Calculated properties

| compound | system | functional | remark | log10 rate constant (cm3 molecule-1 s-1, 100 °C, high-P limit) | log10 rate constant (cm3 molecule-1 s-1, 200 °C, high-P limit) | log10 rate constant (cm3 molecule-1 s-1, 300 °C, high-P limit) | log10 rate constant (cm3 molecule-1 s-1, 400 °C, high-P limit) |
|---|---|---|---|---|---|---|---|
| gas-phase protolysis Pt(acac)2 + HCl → Pt(acac)Cl + Hacac | Hacac: acetylacetone (enol), acac: acetylacetonate | transition-state theory with Eckart tunneling on PW6B95-D3(BJ)//ωB97X-D3(BJ) | the same calculation in ωB97M-V missed its lab check on rates | -28.5 | -25.2 | -23.0 | -21.5 |
| gas-phase reaction HfI4 + cyclo[NHSiH2NHSiH2] → Hf(NHSiH2NHSiH2I)I3 | second reactant: a molecular model of a silazane ring of two Si; surface modeled: silicon nitride | transition-state theory with Eckart tunneling on r²SCAN-D4//ωB97X-D3(BJ) | not checked against measurements; a structure keeps a stray imaginary mode; overstated, as the saddle lies below the reactants | -14.5 | -14.6 | -14.7 | -14.7 |